As1 Br1 Sn2 (No. 38), at p = 0.5 GPa / LDA / volume 25.2 Å³/atom
Mo1 S1 Se3 W1 (No. 156) / GFN1-xTB (tight binding) (remark: doubtful: it relaxed to a cell whose proportions differ from the given one's by over 8%) / volume 18.8 Å³/atom
Na6AsPO8 (P23), at 2.5 GPa / GGA-PBEsol / volume 12.9 Å³/atom
Ge1 Nb1 Si3 W1 (No. 8), at p = 8 GPa / GGA-PBE / volume 14.1 Å³/atom